DFT results

formula	system	method	remark	dissociation energy at 0 K [eV]
gas-phase dissociation BF3(OH2)⁺ (in loosely held pieces) → BF2(OH2)⁺ + F	-	ωB97M-V//ωB97X-D3(BJ)	not checked against measurements	0.93
gas-phase dissociation SiHEt⁺ → SiH + C2H5⁺	-	ωB97M-V//ωB97X-D3(BJ)	not checked against measurements	2.93
dissociation of RuHF₃⁻ into RuF₃⁻ and H in the gas phase	-	ωB97M-V//ωB97X-D3(BJ)	not checked against measurements	2.48
reaction GaH⁺(g) → Ga(g) + H⁺(g)	-	ωB97M-V//ωB97X-D3(BJ)	not checked against measurements	7.80
the gas-phase dissociation Mo(NtBu)2H⁺ → Mo(NtBu)2 + H⁺	-	ωB97M-V//ωB97X-D3(BJ)	not checked against measurements; a ground state's spin is unsure	9.95
gas-phase dissociation Zn(tBu)2⁻ → Zn(tBu) + tBu⁻	-	ωB97M-V//ωB97X-D3(BJ)	not checked against measurements; the ion is at best metastable	2.29
gas-phase dissociation AlHEt⁺ → AlH⁺ + C2H5	-	ωB97M-V//ωB97X-D3(BJ)	not checked against measurements	3.41
splitting of a free, rearranged CH$_{2}$I$_{2}$⁺ ion into neutral CHI$_{2}$ and a singly charged hydrogen cation	-	ωB97M-V//ωB97X-D3(BJ)	not checked against measurements	8.46
the gas-phase dissociation Ir(allyl)(CO)⁻ → Ir(CO)⁻ + allyl	-	ωB97M-V//ωB97X-D3(BJ)	not checked against measurements; unsure, as CCSD(T) disagrees	3.13
the gas-phase dissociation RuO2Br⁻ → RuO2 + Br⁻	-	ωB97M-V//ωB97X-D3(BJ)	not checked against measurements	2.74
gas-phase dissociation GeMe3(StBu)⁺ → GeMe3 + StBu⁺ (rearranged)	-	ωB97M-V//ωB97X-D3(BJ)	not checked against measurements	1.72
anion dissociation (HfOI⁻ → HfI + O⁻, gas phase)	-	ωB97M-V//ωB97X-D3(BJ)	not checked against measurements	8.07
anion dissociation (BF(NH$_{2}$)⁻ → B(NH$_{2}$) + F⁻, gas phase)	-	ωB97M-V//ωB97X-D3(BJ)	not checked against measurements	2.61
ReOBr⁺ formation from gaseous ReO$_{2}$Br⁺ by neutral loss of O	-	ωB97M-V//ωB97X-D3(BJ)	not checked against measurements	5.79
the gas-phase dissociation IrCp(CO)(PF3)⁻ → IrCp(PF3)⁻ + CO	-	ωB97M-V//ωB97X-D3(BJ)	not checked against measurements	1.48
gas-phase dissociation Rh(acac)(C2H4)2⁺ → Rh(C2H4)2 + acac⁺ (rearranged)	acac: acetylacetonato	ωB97M-V//ωB97X-D3(BJ)	not checked against measurements	4.84